DFT results

| Crystal | Space group | Method | Shear modulus μ [GPa] | Modulus of elasticity [GPa] | expt. |
|---|---|---|---|---|---|
| Li2SiN2 | I-42d | r2SCAN meta-GGA | 94 | 221 | - |
| CsTa3Si6N12 | P-62m | r2SCAN meta-GGA | 52 | 135 | - |
| antiperovskite Ca3AuN | - | r2SCAN+rVV10 | 32 | 83 | - |
| BiZn3O3F5 | P2_1/m | r2SCAN+rVV10 | 43 | 116 | - |
| Li3VSe4 | P-43m | r2SCAN+rVV10 | 5 | 12 | - |
| Mg9Te2Se5S2 | Pmn2_1 | r2SCAN meta-GGA | 17 | 46 | - |
| Li2Mg2Hf3N6 | R-3m | r2SCAN meta-GGA | 136 | 324 | - |
| Ti4CuAu3 | Pmma | r2SCAN meta-GGA | 51 | 136 | - |
| CuSbSe | Pmn2_1 | r2SCAN meta-GGA | 22 | 60 | - |
| L12 titanium trialuminide | - | r2SCAN meta-GGA | 79 | 192 | TiAl3 (D0_22, I4/mmm): Young's modulus = 215.7 GPa; TiAl3 (tI8, I4/mmm): shear modulus = 93 GPa (polycrystal, average of single-crystal constants) |
| TiMnSi | P-62m | r2SCAN meta-GGA | 89 | 215 | - |
| ordered RhIn0.5Ga0.5 | P4/mmm | r2SCAN meta-GGA | 75 | 198 | - |
| BaMgIr | P4/nmm | r2SCAN meta-GGA | 21 | 54 | - |
| Ta4N5 | I4/m | r2SCAN meta-GGA | 183 | 460 | - |
| ScPtAl | Pnma | r2SCAN meta-GGA | 36 | 100 | - |
| Mg3WN4 | Pm | r2SCAN meta-GGA | 66 | 169 | - |